Q: What does DFT (r2SCAN) give for Br2 Cl2 Cu1 In1 Tl1 (#107) (remark: doubtful: it includes the strain energy of another functional's geometry)?
A: The ΔE relative to the Cmcm configuration is -1.367 meV atom⁻¹.